RuAuGe2 (Pmn21), (100) surface, 5.5 Å film by LDA -> electronic density of states near the Fermi level (within about 0.2 eV) 0.558 states/eV per atom